Computed values

orthorhombic BaNb8O14 (Pbam, orthorhombic), neutral O-site vacancy (V_O), O-rich regime | r²SCAN | E_form 5.08 eV